Computed values

DFT (PBEsol) gives cubic NbRu3B [Pm-3m] a formation energy per atom of -0.26 eV per atom.
r2SCAN meta-GGA predicts that monoclinic Bi2AsSeS [C2/m] has an average distance from S to the nearest atom of 2.543 angstrom and an average distance from Se to the nearest atom of 2.754 angstrom.